DFT results

| Crystal | Space group | System | Method | Remark | Result |
|---|---|---|---|---|---|
| interstitial oxygen in amorphous indium gallium zinc oxide (In:Ga:Zn = 1:2:1) | - | at a site where it rests at charge 0 as a peroxide ion, with O bonded to Zn at 2.00 Å, Zn at 2.03 Å, Zn at 2.14 Å, and O bonded to Ga at 2.03 Å | r²SCAN | a learned potential made the glass; not checked against measurements, and a related check on crystals missed; a single hole may be bound too weakly; one site in one model | E<sub>CBM</sub> - E(0/-) 0.32 eV; E<sub>CBM</sub> - E(-/2-) 1.34 eV; E(0/-) - E<sub>VBM</sub> 1.35 eV; E(-/2-) - E<sub>VBM</sub> 0.33 eV |
| bare Pt(111) slab | - | reaction Hf(NMe2)4 → C8H23HfN4* + H* (by C-H scission; Hf(NMe2)4 = tetrakis(dimethylamido)hafnium), 1.07 nm² periodic slab, gas held at 10 Pa | transition-state theory on rev-vdW-DF2//r2SCAN+rVV10 | this method missed its lab check on sticking probabilities; its electronic state is in doubt | Arrhenius activation energy E<sub>a</sub> with the adsorbed state as initial state, T = 250 °C 0.60 eV; log10[k(250 °C)/s⁻¹] for the adsorbed precursor state reacting 8.1; base-10 logarithm of the reverse rate coefficient in s⁻¹ at 250 °C 8.4; decadic logarithm of the reaction probability per incident molecule at 250 °C 0.0 |
| one Cr atom on suspended single-layer 1H-WSe<sub>2</sub> with a pair of neighbouring V_Se in the upper face | - | adatom binding site reached from the lower side | r2SCAN+rVV10 | - | net atomic charge of Cr from Bader analysis 0.83 e; atomic moment of chromium by Hirshfeld analysis 4.39 Bohr magnetons; net spin moment 4 Bohr magnetons; shortest chromium–selenium distance 2.48 Å; shortest chromium–tungsten distance 3.11 Å |
| OSG network (SiCOH) of composition Si<sub>30</sub>C<sub>10</sub>O<sub>55</sub>H<sub>30</sub> with a third as many CH3 groups as silicon atoms | - | one CO molecule | transition-state theory on r2SCAN on r2SCAN+rVV10 geometries | not checked against measurements; the glass is a bond-switching model; uncertain by an order of magnitude or more; a real film may be far more permeable; in some cells the gas only turns or shifts at the saddle, or the top is approximate, as no saddle converged, or a lower path may be missing | 5-cell median of log₁₀ permeability at 25 °C in the dilute limit, with permeability in mol·m/(m²·s·Pa) -26.0; 5-cell median of log₁₀ permeability at 200 °C in the dilute limit, with permeability in mol·m/(m²·s·Pa) -21.8; 5-cell median of log₁₀ permeability at 400 °C in the dilute limit, with permeability in mol·m/(m²·s·Pa) -19.7 |
| isolated Mn⁰–Os⁰ atom pair | - | lowest-lying state found, rV(r)/(Z_1Z_2) in atomic units | scalar-relativistic r2SCAN | not checked against measurements; lacks spin-orbit coupling, which matters here | screening function at an interatomic distance of 1.6 Å 0.000128; screening function at an interatomic distance of 1.8 Å -3.67e-05; screening function at an interatomic distance of 2 Å -0.000119 |
| SiI<sub>4</sub> adsorption complex on OH-covered amorphous SiO<sub>2</sub>, with 4.1 OH groups/nm² | - | intact molecule, surface coverage 0.69 nm^-2 | HSE06-D3//r2SCAN+rVV10 | the same calculation in r2SCAN+rVV10 missed its lab check; one small patch, and a learned potential made the glass; the surface is metastable, as it has a lower form | ΔE<sub>ads</sub> (negative means binding) -1.15 eV |
| AlMo<sub>3</sub> | Pm-3n | H bound to the Mo vacancy, H with 3 Mo and 1 Al neighbors | r2SCAN+rVV10 on rescaled r2SCAN geometries | not checked against measurements | binding energy E<sub>b</sub> between the vacancy and the H interstitial (zero-point vibrations omitted, positive if binding is favourable) 0.87 eV; H–vacancy binding energy (relative to interstitial H, positive for attraction, with r2SCAN ZPE correction) 0.90 eV |
| InAs | - | vanadium dopant on an indium site | r2SCAN+rVV10 | - | d<sub>NN</sub>(V–As) at q = 0 2.49 Å; magnitude of the V displacement from its lattice site for defect charge 0 0.08 Å |